{"formula": "Rb₃HTe", "sg": "Pm3̄m", "xc": "r2SCAN+rVV10", "mean atomic volume [Å^3/atom]": 34.1}